Calculated properties

bilayer of WSSe (S-W-Se from the bottom) on WSSe (Se-W-S from the bottom) sliding from AbA BcB to AbA CaC stacking, layers pressed together at 8 GPa, registry given from bottom to top, anions as capital letters / r2SCAN+rVV10 (remark: this method missed its lab check) / shear soliton width (Frenkel-Kontorova model) 2.23 nm
GaSe-type Ga2SeTe bilayer (upper layer Te-Ga-Ga-Se, lower layer Se-Ga-Ga-Te, from the bottom) sliding from AbbA BccB to AbbA CaaC stacking, stacking order: bottom → top, anions: uppercase / DFT-LDA (remark: the same calculation in r2SCAN+rVV10 missed its lab check) / shear soliton width (Frenkel-Kontorova model) 3.80 nm
parallel bilayer of boron phosphide sliding from Ab Bc to Ab Ca stacking, stacking order: bottom → top, anions: uppercase / DFT-LDA (remark: the same calculation in r2SCAN+rVV10 missed its lab check) / shear soliton width (Frenkel-Kontorova model) 4.49 nm
a bilayer of α-In2Se3-type In2Te3 (fourfold side down) on α-In2Se3-type In2Te3 (fourfold side up) sliding from AcBbA BcCaB to AcBbA CaAbC stacking, sites lettered from the bottom, anions in capitals / r2SCAN+rVV10 (remark: this method missed its lab check; a layer's own planes slip at some shifts, so it may keep its form only by symmetry) / shear soliton width (Frenkel-Kontorova model) 3.61 nm
a bilayer of MoSSe (S-Mo-Se from the bottom) on MoSSe (Se-Mo-S from the bottom) sliding from AbA BcB to AbA CaC stacking, at -2% biaxial strain, sites lettered from the bottom, anions in capitals / r2SCAN+rVV10 (remark: this method missed its lab check) / shear soliton width (Frenkel-Kontorova model) 4.27 nm